Simulation summary

- Fm-3m Ni(111) on P63/mmc Al5C3N(0001): r²SCAN+rVV10 (remark: this method failed a lab check: work of separation) W_sep 1.86 J m⁻²
- cubic CaO (100) covered by rhombohedral RhF3 (10-14): r²SCAN+rVV10 W_sep 1.36 J m⁻², shortest interatomic distance across the interface 1.99 Å, potential step due to the interface dipole 3.42 eV